First-principles data

We ran MACE-MPA-0 (machine-learned potential) on a neutral As interstitial in In2Ga2PAs3 in R3m (32-atom cell, from the pure elements) and found that its formation energy is 2.14 eV.